First-principles data

PBE run on GeSi2O6 (space group C222), +0.8% uniaxial strain along [100] finished: calculated band gap = 4.46 eV
GW (G0W0 from PBE) run on Cd2MgSeTe2 (space group P3m1), -2.4% uniaxial strain along [1-100] finished: calculated band gap = 1.53 eV